Simulation summary

rev-vdW-DF2 gives the reaction Ru(EtCp)2(g) + 5/2 (CH3)3CNH2(g) → Ru(s) + 43/4 C2H4(g) + 5/2 HCN(g) (remark: this method missed its lab check, putting depositions too far uphill) an electronic reaction energy of 12.72 eV, a reaction free energy with each gas at 1 bar (200 °C) of 3.90 eV, a reaction free energy with each gas at 1 bar (300 °C) of 2.27 eV and a reaction free energy with each gas at 1 bar (400 °C) of 0.67 eV.
optB88-vdW//rev-vdW-DF2 predicts that Mo(CH₂CHCH₂)₄(g) + 6 HCHO(g) → Mo(s) + 6 C₂H₂(g) + 6 CO(g) + 10 H₂(g) (remark: this method missed its lab check, putting depositions too far uphill) has an electronic reaction energy of 15.55 eV, a reaction free energy with each gas at 1 bar (200 °C) of 2.95 eV, a reaction free energy with each gas at 1 bar (300 °C) of 0.82 eV and a reaction free energy with each gas at 1 bar (400 °C) of -1.34 eV.